We ran DFT-r2SCAN on Eu2Pa2O7 (europium protactinium oxide) (space group Fd-3m) and found that its volumetric mass density is 8.39 g/cc, its energy relative to the most stable decomposition products is 52 meV/atom, its E_coh is 7.04 eV/atom and its DOS(EF) is 0.75 per eV per atom.
We ran r2SCAN+rVV10 on a (10-14)-oriented surface of KBiSe2 (potassium bismuth selenide) (space group R-3m) and found that its depth of the valence band maximum below the vacuum level in semilocal DFT is 4.89 eV and its semi-local DFT electron affinity (EA) is 3.41 eV.
When a (110)-oriented surface of Pd-Sn compound PdSn2 (space group Fm-3m) is calculated with DFT-PBEsol, the vacuum work function is 4.44 eV.
We ran DFT-r2SCAN on Fe3Ni3In2N2 (iron nickel indium nitride) (space group R-3m) and found that its atomic volume is 11.7 Å³ per atom.